DFT results

Formula  Symmetry  Case  Functional  Remark  Surface energy [J/m2]
InGaAs2  Pmn21  (100) surface  r2SCAN+rVV10  -  0.63
tetragonal Sr2HfGeO6  I4/m  (211)-oriented surface  r²SCAN  -  1.37
monoclinic Tl3PmCl6  P21/c  (111)-oriented surface  r2SCAN+rVV10  -  0.26
monoclinic Cr3RuO6  C2  (100)-oriented surface  r²SCAN  -  1.77
trigonal KSr2NF2  P-3m1  (01-11)-oriented surface  r²SCAN  -  0.56
rhombohedral Lu3As5O12  R3  (11-20)-oriented surface, another cut of the same face  r²SCAN  may be polar  0.95
hexagonal TbYB4  P6/mmm  (11-22)-oriented surface  r2SCAN+rVV10  -  2.19
orthorhombic LaMoB4  Pbam  (010)-oriented surface  r²SCAN  -  2.04
hexagonal TiW4C5  P-6m2  (20-21)-oriented surface  r²SCAN  -  3.55
rhombohedral Ge24PN31  R3m  (10-11)-oriented surface  r²SCAN  -  1.16
Y6Mg3O2N2Se6F2  P-1  (112) surface  r2SCAN+rVV10  -  0.75
monoclinic BaY2F8  C2/m  (130)-oriented surface  r²SCAN  -  0.64
orthorhombic Pt6Cu5As  Immm  (001)-oriented surface  r²SCAN  -  1.70
rhombohedral CsCuTe  R-3  (10-10)-oriented surface  r²SCAN  perhaps lowered by a distortion  0.19
monoclinic Na3Ba2Th3F18  Cm  (021)-oriented surface  r2SCAN+rVV10  may be polar  0.64
monoclinic Tb5ZrN6  C2/m  (30-1)-oriented surface  r²SCAN  -  1.20
tetragonal In8As7NS32  P-4  (210)-oriented surface  r2SCAN+rVV10  -  0.37
ThCr2Si2-type LuIr2Si2  I4/mmm  (105)-oriented surface  r²SCAN  -  1.97
tetragonal Sr4GeS2  I41/amd  (110)-oriented surface  r²SCAN  may be polar  0.73
SrCaBiTaO6  P21  (011) surface  r²SCAN  -  0.74
tetragonal Zn5In4Ga4S17  I-4  (321)-oriented surface  r2SCAN+rVV10  -  0.72
rhombohedral C49O  R3m  (11-20)-oriented surface  r²SCAN  -  4.04
cubic Na3ScF6  Ia-3  (111)-oriented surface  r2SCAN+rVV10  -  0.54
tetragonal TiCuAg2  P4/nmm  (001)-oriented surface  r²SCAN  -  1.00
trigonal Ca5SnTe6  P-3m1  (0001)-oriented surface  r2SCAN+rVV10  -  0.42
rhombohedral Zn7Be24GeTe32  R3m  (01-12)-oriented surface  r²SCAN  -  0.32
cupromolybdite (Cu3Mo2O9)  -  (102)-oriented surface  r²SCAN  may be polar  0.40
H4Si2C2OF2  Imm2  (031) surface  r2SCAN+rVV10  -  0.23
tetragonal In4AsP3  I-42m  (211)-oriented surface  r²SCAN  -  0.80
monoclinic Ti2Mo2N5  C2/m  (001)-oriented surface  r²SCAN  -  1.50
La2Ir2O7  Cmc21  (110) surface  r²SCAN  perhaps lowered by a distortion  1.06
K3MoF6  Ia-3  (111) surface  r²SCAN  -  0.37